Calculated properties

Q: What does DFT (PBE) give for a (1 1 0) slab of ZnTe (space group F$\bar{4}$3m) (19.7-Å-thick slab)?
A: The average nearest-neighbor distance is 2.645 Å, the height difference between the highest and lowest nuclei in the film is 17.84 Å and the shortest interatomic distance d$_{min}$ is 2.608 Å.

Q: What does r2SCAN+SOC give for CuInO$_2$ (space group P3m1)?
A: The mean density of states in a window of roughly ±0.2 eV centred on E$_F$ is 0.390 states/eV per atom and the mean Fermi velocity ⟨v$_F$⟩ is 1.811 10⁵ m/s.